formula, system, method, remark, "relaxation volume (charge -3, Fermi level at the valence band top) [Å³]", "relaxation volume (charge -3, Fermi level at the conduction band bottom) [Å³]", "slope of the formation energy with tensile biaxial strain in the (001) plane (charge -3, Fermi level at the valence band top) [meV/%]", "slope of the formation energy with tensile strain under uniaxial stress along [100] (charge -3, Fermi level at the valence band top) [meV/%]"
ferroelectric orthorhombic HfO₂, "complex formed by C substituting for O and Ta substituting for Hf, in its lowest form at each charge", r2SCAN meta-GGA, not checked against measurements, 10.7, 5.4, -119, -9